Formula, Space group, Functional, Mass that the first step gives off as O2 [%]
Pb2ZrTiO6, #99, r2SCAN+U, 2.5
Pb5Zr2Ti3O15, #25, r2SCAN+U, 2.0
BaCu3O4, Cmmm, r2SCAN meta-GGA, 8.2
UTa2O7, #74, r2SCAN+U, 0.7
BaRu2O8, #12, r2SCAN meta-GGA, 6.8
NiSnTeO6, P-31c, r2SCAN+U, 3.4
PbTi2SnO6, #38, r2SCAN+U, 6.2